CdZn5SeTe5 (P3m1)
functional: DD-r2SCANH
calculated widest gap near the Fermi level: 2.189 eV
calculated gap between filled and empty levels: 2.189 eV

Nb₂Ta₆Ti (P3̄m1), (0001)-oriented surface, slab thickness = 17.0 Å
functional: r2SCAN+SOC
density of states within about 0.2 eV of the Fermi level: 1.442 states/eV per atom

Cu5Sb (C2/m)
functional: r²SCAN
lattice constant a: 8.186 Å
lattice constant b: 3.758 Å
lattice constant c: 5.470 Å
density: 9.066 g/cm³
mean distance to the nearest neighbour: 2.528 Å
β of the conventional cell: 106.9 °
experimental value: Cu5Sb (horsfordite): density = 8.81 g/cm³

Ni₄Fe₃ (Immm), (1 1 0)-oriented surface, slab thickness = 10.1 Å
functional: PBEsol
work function: 5.10 eV